Calculated properties

lanthanum aluminum oxide La3Al5O12 (Ia-3d); HSE06+D3; theoretical bandgap energy: 5.2 eV
Sr7PdRh8Te8O48 (C2); r2SCAN meta-GGA; density ρ: 5.58 g cm⁻³; energy above the convex hull of competing phases: 32 meV atom⁻¹; cohesive energy E_c: 4.49 eV per atom
iron aluminum germanide Fe3Al3Ge2 (P-1), (10-1) face, slab: large; RPBE; nitrogen adsorption energy calculated with the RPBE functional: -0.71 eV; oxygen adsorption energy calculated with the RPBE functional: -1.37 eV; difference in energy of adsorption (N minus O) at the GGA-RPBE level: 0.669 eV
BaCu2Al3 intermetallic (Cmcm); r2SCAN+rVV10; compression modulus: 77 GPa